First-principles data

a shorted capacitor of wurtzite AlN (0001) between Pt(111) electrodes, 12 cation planes thick, fcc Pt strained to fit the film, abrupt single-domain model by LDA on r²SCAN+rVV10 geometries (remark: not checked against measurements; an electrode reconstructed) -> out-of-plane electric field in the film (negative when opposite to the polarization) -0.4 MV/cm